{"compound": "hexagonal BiPbSc₃Te", "space_group": "P6₃mc", "method": "r2SCAN+rVV10", "shear modulus [GPa]": 28, "Young's modulus [GPa]": 74}
{"compound": "monoclinic Ge₅P₆Se₅", "space_group": "Pm", "method": "r2SCAN+rVV10", "shear modulus [GPa]": 12, "Young's modulus [GPa]": 32}
{"compound": "monoclinic Ga₄In₆Sc₂Bi₄O₂₁", "space_group": "Cm", "method": "r2SCAN", "shear modulus [GPa]": 48, "Young's modulus [GPa]": 128}
{"compound": "orthorhombic NdAsSe", "space_group": "Pnma", "method": "r2SCAN", "shear modulus [GPa]": 49, "Young's modulus [GPa]": 121}
{"compound": "monoclinic Bi₂CaO₄", "space_group": "C2/c", "method": "r2SCAN", "shear modulus [GPa]": 21, "Young's modulus [GPa]": 52}
{"compound": "tetragonal Zn₂SbI", "space_group": "I4̄2d", "method": "r2SCAN", "shear modulus [GPa]": 15, "Young's modulus [GPa]": 38}
{"compound": "monoclinic HfP₂O₇ (hafnium pyrophosphate)", "space_group": "P2₁/c", "method": "r2SCAN", "shear modulus [GPa]": 38, "Young's modulus [GPa]": 83}
{"compound": "tetragonal SnGa₂LiSb", "space_group": "P4̄m2", "method": "r2SCAN", "shear modulus [GPa]": 35, "Young's modulus [GPa]": 84}